formula & system & method & remark & log10 θ_mol,eq (fractional, non-reactive) at 250 °C \\
\hline
amorphous Si3N4 with 4.3 NH2 and 4.3 NH per nm², carrying the product of Ru(chd)(CO)3 → Ru(chd)(CO)2* + CO & H2 adsorbed, 10 Pa gas pressure, 1.16 nm² cell & transition-state theory on optB88-vdW//r2SCAN+rVV10 & not checked against measurements; one patch of a glass that a learned potential made; the slab has a lower form & -6.7 \\